First-principles data

- amorphous InGaZnO4 with 6.9 OH/nm², reaction O-AlMeCl* + H2O → O-AlCl(OH)* + CH4 (co-reactant's ligand exchange; following O-H* + AlMe2Cl → O-AlMeCl* + CH4; the grafted Al is bonded to one O and one OH of the surface), 1.16 nm² supercell: HSE06-D3(BJ)//r²SCAN+rVV10 (remark: not checked against measurements; one patch of a glass that a learned potential made; other bonds change too) net reaction energy including product desorption, from separated reactants to separated products -1.36 eV, reaction energy ΔE, separated reactants → adsorbed products (before desorption) -1.64 eV, ΔE_des of the gaseous product 0.28 eV
- complex of one oxygen vacancy and 2 hydrogen atoms near the a-HfO2/a-InGaZn4O7 interface, d_int = 1.8 Å (in a-InGaZn4O7, from interface #1): HSE (remark: one site in one model; this method missed its lab check) A_iso(115In) of the atom with the highest spin population, q = +1 6898.3 MHz
- B-doped wurtzite GaN with B on 8.33% of cation sites, cell and ions relaxed to zero stress, single Ga44B4N48 SQS cell: HSE (remark: not checked against measurements) ε_11^S (static, ⊥ c) 9.44, ε_33^S (static) 10.59
- dissociative electron ionisation of isolated TiCl3(NSi2H6) (products: TiCl3, rearranged NSi2H6⁺, 2 e⁻): B2GP-PLYP-D3(BJ)//ωB97X-D3(BJ) (remark: not checked against measurements) 0 K thermochemical threshold energy 9.81 eV
- (C2H5)C5H5(a) → (C2H5)C5H4(a) + H(a) on nickel (111), EtCpH: 1-ethylcyclopentadiene: RPBE//rev-vdW-DF2 intrinsic activation energy of the surface step, from the adsorbed reactant 0.37 eV, transition-state energy relative to the gas-phase reactant 0.43 eV
- gas-phase reaction YCl2(NMe2) → YCl2 + NMe2: ωB97M-V//PBE0-D3(BJ) (remark: not checked against measurements) bond dissociation enthalpy at 298 K 369.8 kJ/mol, Gibbs free energy of reaction at 298 K and 1 bar 317 kJ/mol, Gibbs free energy of reaction at 500 K and 1 bar 279 kJ/mol, Gibbs free energy of reaction at 700 K and 1 bar 241 kJ/mol
- gas-phase reaction TeHPh → Te + C6H6: transition-state theory on PBE0-D3(BJ) (remark: not checked against measurements; the products need a change of spin) decadic logarithm of k∞ in s⁻¹ at a temperature of 200 °C -1.3, decadic logarithm of k∞ in s⁻¹ at a temperature of 300 °C 1.2, decadic logarithm of k∞ in s⁻¹ at a temperature of 400 °C 2.9
- In-Ga-Zn oxide (amorphous, 1:1:4 metal atomic ratio), O atom (neighbours Zn at 1.91 Å (which has 4 O), Zn at 1.99 Å (4 O), Zn at 2.06 Å (4 O), In at 2.17 Å (6 O)), defect-free, melt-quenched sample 2: HSE06 ΔSCF on r²SCAN geometries (remark: not checked against measurements; a learned potential made the glass) O 1s chemical shift in binding energy, referenced to the average of all O sites in the defect-free film 0.26 eV
- cubic BAs [F-43m], interstitial C, charge +1, 1 unpaired electron: HSE (remark: from a small supercell, whose images affect the defect strongly) on-site IFC of C (softest axis) 4.0 eV/Å², intermediate principal on-site spring constant k_mid of carbon 27.3 eV/Å², on-site force constant of C along the stiffest direction 45.4 eV/Å²
- reaction MgI(NH2)(g) + e⁻ → Mg(NH2)⁻(g) + I(g): ωB97M-V//ωB97X-D3(BJ) (remark: not checked against measurements) 0 K thermochemical threshold energy 2.45 eV
- the reaction CH3C(CH2)C(CH2)CH2* → CH2C(CH2)C(CH2)CH2* + H* on Ru/Si-terminated CsCl-type RuSi(110): harmonic transition-state theory on r²SCAN+rVV10//rev-vdW-DF2 (remark: the same calculation in rev-vdW-DF2 missed its lab check on barriers) log10 k_f(200 °C) in s⁻¹ 3.3, log10 k_f(300 °C) in s⁻¹ 4.9, log10 k_f(400 °C) in s⁻¹ 6.1, log10 of the reverse rate constant in s⁻¹ at 300 °C, per site at unit coverages 7.4
- the gas-phase reaction Mo(CO)5 + Si(NH2)(OSiH3)3 → MoH(NHSi(OSiH3)3)(CO)5, second reactant: a molecular model of an amino group on oxide; surface modeled: silicon oxynitride: transition-state theory with Eckart tunneling on ωB97M-V//ωB97X-D3(BJ) (remark: not checked against measurements; the pair has a much lower bound form, so the molecule may stay on the site instead) high-pressure-limit log₁₀(reaction efficiency per collision) at 100 °C -16.9, high-pressure-limit log₁₀(reaction efficiency per collision) at 200 °C -14.8, high-pressure-limit log₁₀(reaction efficiency per collision) at 300 °C -13.4, high-pressure-limit log₁₀(reaction efficiency per collision) at 400 °C -12.4
- CH3C(CH3)NCCH3 on Si-terminated CoSi2(111): r²SCAN+rVV10//rev-vdW-DF2 (remark: the same calculation in rev-vdW-DF2 missed its lab check) formation energy w.r.t. CH4(g) + NH3(g) + H2(g) 4.67 eV
- CsCl-type NiAl(110) / 4 atomic planes of Mo2N (fcc metal with ordered N in half of its octahedral holes)(001) / CsCl-type NiAl(110) junction, lowest layer named first, shared in-plane supercell holding 3:2:3 surface cells, peak strain 3.2%, angle between close-packed rows across the lower interface 11°, across the upper 11°: r²SCAN (remark: an idealized interface) interlayer separation d (lower NiAl/Mo2N) 2.32 Å, minimum Al–N separation across the lower NiAl/Mo2N interface 2.07 Å, minimum Al–Mo separation across the lower NiAl/Mo2N interface 2.66 Å, minimum Ni–N separation across the lower NiAl/Mo2N interface 3.26 Å, minimum Ni–Mo separation across the lower NiAl/Mo2N interface 2.58 Å
- bare Cu(111) slab, pentakis(dimethylamido)tantalum adsorbed on a full inhibitor layer of acetylacetone (enol) (bound by Hacac → C5H7O2* + ½ H2; 2.7 per nm²), surface cell area 1.48 nm²: r²SCAN+rVV10 closest approach of the molecule's Ta to any inhibitor H atom 3.27 Å, vertical distance of the precursor's Ta above the undisturbed layer's highest heavy atom 4.3 Å, net Bader charge of the adsorbed molecule 0.01 e
- alpha-ThSi2-type LaSi2 [#141], (111)-oriented single crystal, current in the (111) plane at 90° to [1-10], completely diffuse boundary scattering at the surfaces: r²SCAN + a Boltzmann size-effect model (remark: not checked against measurements; its bulk resistivity comes from a calculation that missed its lab check) thin-film resistivity at 295 K and 5 nm thickness 39.4 micro-ohm cm, thin-film resistivity at 295 K and 10 nm thickness 31.7 micro-ohm cm, thin-film resistivity at 295 K and 20 nm thickness 27.7 micro-ohm cm